DFT results

DFT (LDA) run on TaWMo2Se8 in Cm, Nb substituting for Mo (site 1 of 2), 1 in 4 (remark: doubtful: it includes the strain energy of another functional's geometry) finished: ΔE_sub = -0.61 eV
optB88-vdW run on alpha-nickel(II) molybdate, Mo-site W (site 1 of 2), 1 in every 4 substituted (remark: doubtful: it includes the strain energy of another functional's geometry) finished: ΔE_sub = -0.76 eV